| compound | space group | method | result |
|---|---|---|---|
| Ba3AlO | Pm-3m | r²SCAN+rVV10 | compression modulus 37 GPa |
| HfFe6Ge6 | P6/mmm | r2SCAN | Hf 5d PDOS at E<sub>F</sub> (states/eV/Hf atom) 0.59; Fe 3d PDOS at E<sub>F</sub> (states/eV/Fe atom) 0.26; Ge 4s PDOS at E<sub>F</sub> (states/eV/Ge atom) 0.014; Ge 4p PDOS at E<sub>F</sub> (states/eV/Ge atom) 0.095 |